First-principles data

LAK on r²SCAN geometries run on amorphous gallium zinc oxide with an atomic Ga:Zn ratio of 5:1, Zn atom (neighbours O at 1.93, 1.96, 2.02 and 2.24 Å; nearest metal Ga at 2.89 Å; 4.42 Å from the defect) at an O vacancy holding one H (charge 0; as H on metal; the missing O was bonded to 3 Ga; nearest metals Ga at 1.9 Å, Ga at 1.9 Å, Ga at 2.0 Å, Ga at 3.6 Å and Zn at 3.7 Å) (remark: a learned potential made the glass; this form is never the stable one in HSE06) finished: net s spin on the atom (in its PAW sphere) = 0.003 electrons, net p spin on the atom (in its PAW sphere) = 0.002 electrons, net d spin on the atom (in its PAW sphere) = 0.002 electrons
transition-state theory on HSE06-D3(BJ)//r²SCAN+rVV10 run on amorphous HfO2 with 6.7×10¹⁴ OH/cm², reaction O-H* + HfCp2Me2 → O-Hf(C5H5)Me2* + CpH (HfCp2Me2 = bis(cyclopentadienyl)dimethylhafnium) at a full inhibitor layer of bis(dimethylamino)dimethylsilane (bound by SiMe2(NMe2)2 + H* → SiC4H12N* + C2H7N; 1.7 per nm²), less one molecule per cell,, at a gas pressure of 10 Pa, in a 1.19 nm² simulation cell (remark: not checked against measurements; from a constrained structure, not a true saddle; one patch of a glass that a learned potential made; with estimated vibrations) finished: log10 of the rate constant of the reaction from the adsorbed state in s⁻¹ (250 °C) = -7.4